Computed values

At the r2SCAN meta-GGA level, Ba2Mg2SiAs4 [Ibam, No. 72] shows a net magnetic moment μ of 0.00 Bohr magnetons per atom.